{"formula": "PdF5 (palladium fluoride)", "sg": "C2/c", "case": "neutral H in an interstitial position, supercell of 36 atoms, under palladium-rich conditions", "xc": "r2SCAN+rVV10", "ΔEf [eV]": -3.31}
{"formula": "Nb-Mn-Ru compound Nb6Mn5Ru", "sg": "Immm", "case": "neutral Mn vacancy (site 1 of 3), vs. pure elements, 24 atoms/cell", "xc": "GGA-PBEsol", "ΔEf [eV]": 1.53}
{"formula": "Ru-Ag-Sn compound RuAgSn4", "sg": "Fmmm", "case": "neutral Ag on the Sn site (site 1 of 2), vs. pure elements, 24 atoms/cell", "xc": "HSE", "remark": "doubtful: it includes the strain energy of another functional's geometry", "ΔEf [eV]": 0.94}
{"formula": "CuFeCo4Se8 (copper iron cobalt selenide)", "sg": "I-4m2", "case": "neutral Se vacancy (next to 3 Co and 1 Cu), vs. pure elements, 28 atoms/cell", "xc": "GGA-PBEsol", "remark": "not the ground state", "ΔEf [eV]": 2.41}
{"formula": "GaAlNP", "sg": "Cm", "case": "neutral N vacancy (site 1 of 3), 36-atom cell, from the pure elements", "xc": "GGA-PBEsol", "ΔEf [eV]": 3.45}
{"formula": "GeSiSn3", "sg": "Cm", "case": "neutral Ge on the Sn site (site 5 of 6), vs. pure elements, 30 atoms/cell", "xc": "PET-OMAD-S (machine-learned potential)", "ΔEf [eV]": 0.06}
{"formula": "MgNi3B (magnesium nickel boride)", "sg": "Pm-3m", "case": "neutral B vacancy, vs. pure elements, 35 atoms/cell", "xc": "r²SCAN", "ΔEf [eV]": -0.09}
{"formula": "Mg-Pt-Ga compound Mg2Pt9Ga", "sg": "P4/mmm", "case": "neutral Ga on the Mg site, vs. pure elements, 24 atoms/cell", "xc": "r²SCAN", "ΔEf [eV]": 0.67}
{"formula": "BrCl3CuFe", "sg": "P1", "case": "neutral Cl vacancy (site 3 of 3), vs. pure elements, 24 atoms/cell", "xc": "GGA-PBEsol", "ΔEf [eV]": 2.02}
{"formula": "Ge3Si", "sg": "R-3", "case": "neutral Si vacancy, 64-atom cell, Si-rich", "xc": "r²SCAN", "ΔEf [eV]": 0.99}
{"formula": "In7P2Sb5", "sg": "P1", "case": "neutral P vacancy (site 1 of 2), vs. pure elements, 28 atoms/cell", "xc": "vdW-DF3-opt1", "remark": "doubtful: it includes the strain energy of another functional's geometry", "ΔEf [eV]": 1.96}
{"formula": "LiCaCl3 (lithium calcium chloride)", "sg": "R3c", "case": "neutral Ca vacancy, vs. pure elements, 40 atoms/cell", "xc": "r2SCAN+rVV10", "ΔEf [eV]": 10.79}
{"formula": "Ni-Ag-Cu-Al compound NiAgCu4Al2", "sg": "R3m", "case": "neutral Al on the Cu site (next to 3 Ag, 6 Al, 2 Cu and 3 Ni), vs. pure elements, 32 atoms/cell", "xc": "r²SCAN", "ΔEf [eV]": -0.65}
{"formula": "UIr2Si2 (uranium iridium silicide)", "sg": "I4/mmm", "case": "neutral U vacancy, vs. pure elements, 30 atoms/cell", "xc": "HSE", "remark": "doubtful: it includes the strain energy of another functional's geometry", "ΔEf [eV]": 4.48}
{"formula": "La3YO6", "sg": "P-6m2", "case": "neutral La vacancy (site 2 of 3), 30-atom cell, from the pure elements", "xc": "r²SCAN", "ΔEf [eV]": 10.62}
{"formula": "In2GaAlN4 (indium gallium aluminum nitride)", "sg": "P-42m", "case": "neutral Al on the Ga site, vs. pure elements, 32 atoms/cell", "xc": "HSE", "ΔEf [eV]": -1.81}
{"formula": "La2PPt2Sb", "sg": "P3m1", "case": "neutral Sb vacancy, vs. pure elements, 24 atoms/cell", "xc": "r2SCAN+SOC", "ΔEf [eV]": 2.31}
{"formula": "BaIrPdO6 (barium iridium palladium oxide)", "sg": "P312", "case": "neutral H in an interstitial position, vs. pure elements, 27 atoms/cell", "xc": "r²SCAN", "ΔEf [eV]": -1.12}
{"formula": "NaCeSe2 (sodium cerium selenide)", "sg": "R-3m", "case": "neutral Ce vacancy, vs. pure elements, 28 atoms/cell", "xc": "PET-OMat-S+D3(BJ) (machine-learned potential)", "ΔEf [eV]": 3.96}
{"formula": "La5Pb3S (lanthanum lead sulfide)", "sg": "P63/mcm", "case": "neutral interstitial S, vs. pure elements, 36 atoms/cell", "xc": "HSE", "remark": "doubtful: it includes the strain energy of another functional's geometry", "ΔEf [eV]": -1.99}
{"formula": "Ti2VGe2 (titanium vanadium germanide)", "sg": "P4/mbm", "case": "neutral Ti on the Ge site, vs. pure elements, 30 atoms/cell", "xc": "LDA", "remark": "doubtful: it includes the strain energy of another functional's geometry", "ΔEf [eV]": 2.72}
{"formula": "Ti-Cu-Al compound Ti3Cu2Al", "sg": "P4/mmm", "case": "neutral Ti on the Al site, vs. pure elements, 24 atoms/cell", "xc": "PET-MAD-S 1.6 (machine-learned potential)", "ΔEf [eV]": 0.99}
{"formula": "Cd3Se3TeZn", "sg": "Pm", "case": "neutral Se vacancy (site 1 of 3), vs. pure elements, 32 atoms/cell", "xc": "HSE", "ΔEf [eV]": 3.20}
{"formula": "Hf10Ge7", "sg": "P-31m", "case": "neutral Hf vacancy (site 3 of 3), 34-atom cell, Ge-rich", "xc": "PET-MAD-S 1.6 (machine-learned potential)", "ΔEf [eV]": 1.63}